Formula & Symmetry & System & Theory & Remark & Result & expt. \\
\hline
ordered Mg₀.₇₅Zn₀.₂₅O & C2/m & under biaxial strain of -2.4% in the (001) plane & DFT (PBEsol) & doubtful & directionally averaged hole effective mass (harmonic mean) 1.473 mₑ & - \\
MnZnZrO₄ & P4₃22 & - & PBE+U & - & net magnetic moment μ 0.00 μB/atom & - \\
CeAsS & P4/nmm & - & PBE+D3 & doubtful: it includes the strain energy of another functional's geometry & formation enthalpy -1.64 eV/atom & - \\
HfWTi2Si4 & Pm & +1.6% uniaxial strain along [100] & DFT (PBEsol) & - & unit-cell parameter a 5.078 Å; b-axis lattice constant 3.685 Å; unit-cell parameter c 6.427 Å; crystallographic density Dx 7.877 g/cc; mean nearest-neighbor separation 2.492 Å; shortest Si–neighbor distance in the first coordination shell 2.403 Å & - \\
Pb₂ScVO₆ & P4/mmm & - & DFT (PBE) & doubtful: it includes the strain energy of another functional's geometry & formation enthalpy -2.04 eV/atom & - \\
HfNbCN & P4/mmm & under biaxial strain of +1.5% in the (001) plane & SevenNet-0 (machine-learned potential) & - & total energy per atom referenced to zero strain 10.15 meV atom⁻¹; average in-plane stress (σxx + σyy)/2 (tensile > 0) 9.009 GPa & - \\
HfSe₂ & - & isolated sheet & DFT (PBE) & - & electron band mass 0.34 mₑ & - \\
MgCd2ZnTe4 & Cm & - & HSE06@PBE & - & calculated minimum direct energy gap 1.840 eV & - \\
Na₂Li₂OTe & R3̄m & - & WC & - & calculated minimum direct energy gap 0.601 eV & - \\
CSi₇ & R3 & - & DFT (PBE) & - & crystallographic density Dx 2.713 g/cc; mean nearest-neighbor separation 2.093 Å; unit-cell parameter a 8.830 Å; unit-cell parameter c 5.671 Å; average C-site bond length (4 nearest neighbors) 1.977 Å & - \\
ordered NbMoS₀.₅Se₃.₅ & P3m1 & under biaxial strain of +0.5% in the (0001) plane & GFN1-xTB (tight binding) & - & electronic density of states near the Fermi level (within about 0.4 eV) 0.517 states/eV per atom; total energy per atom referenced to zero strain 0.443 meV atom⁻¹; average in-plane stress (σxx + σyy)/2 (tensile > 0) 0.666 GPa & - \\
CsCl-type CoAl & - & +4.5% uniaxial deformation along [111] & DFT (PBE) & - & atomic volume 12.0 Å^3/atom & - \\
Cs3ZnBr5 & I4/mcm & -4.5% biaxial strain in the (001) plane, other dimensions held & r2SCAN meta-GGA & - & calculated bandgap energy 4.50 eV & - \\
ordered Ga₀.₅Sc₀.₅N & Cm & - & DFT (PBE) & - & atomic volume 13.1 Å^3/atom & - \\
fluorite-type CoSi₂ & Fm3̄m & under biaxial strain of +0.8% in the (001) plane & DFT (PBEsol) & - & crystallographic density Dx 5.069 g/cc; mean nearest-neighbor separation 2.305 Å; shortest Co–neighbor distance in the first coordination shell 2.305 Å; longest center-to-vertex distance in the Co coordination polyhedron 2.305 Å; out-of-plane strain normal to (001) -0.985 % & unstrained CoSi2 (cubic, Fm-3m): density = 5 g/cm³ \\
NaCuSe & P4/nmm & -2.4% uniaxial deformation along [110] & DFT (PBEsol) & - & lowest zone-centre optic mode frequency (negative when imaginary) 47.76 cm^-1 & - \\
BaSrTe2O6 & Pm & +3% biaxial strain in the (001) plane & DFT-LDA & - & unit-cell parameter a 4.432 Å; b-axis lattice constant 6.020 Å; unit-cell parameter c 6.740 Å; crystallographic density Dx 5.558 g/cc; mean nearest-neighbor separation 2.047 Å; shortest O–neighbor distance in the first coordination shell 1.884 Å & - \\
ordered Mg₀.₂₅Cd₀.₂₅Zn₀.₅O & P3m1 & - & r²SCAN0 & - & calculated bandgap energy 3.02 eV & - \\
V₁₃Co₃ & P4/mmm & - & DFT-LDA & - & electronic density of states near the Fermi level (within about 0.4 eV) 1.090 states/eV per atom & - \\
CsKTe & F-43m & - & PET-OMAD-S+D3(BJ) (machine-learned potential) & - & lowest zone-centre optic mode frequency (negative when imaginary) 84.18 cm^-1 & - \\
ordered AlAs₀.₅Sb₀.₅ & P4̄m2 & - & PET-MAD-S 1.6 (machine-learned potential) & - & lowest zone-centre optic mode frequency (negative when imaginary) 83.62 cm^-1 & - \\
Cu₂ZrWO₆ & R3̄ & - & DFT (PBEsol) & - & formation enthalpy -1.94 eV/atom & - \\
SiGe & P3m1 & - & DFT (PBEsol) & - & atomic volume 21.4 Å^3/atom & - \\
Mn₂SeSO₈ & Amm2 & AFM, alternating (100) planes & PBE0 & - & net magnetic moment μ 0.00 μB/atom & - \\